Calculated properties

r2SCAN gives the (11-1) surface of Nd3AlTi3O12 in P1 a surface energy of 1.27 J/m².

a learned potential, which relaxed it where DFT didn't predicts that Y2B2Cl in P-6m2, no. 187 has a volume, as a learned potential alone relaxes it of 15.30 Å³ per atom, a formation energy, as a learned potential alone relaxes it of -1.111 eV per atom and an energy above rivals, as a learned potential alone relaxes it of 38 meV per atom.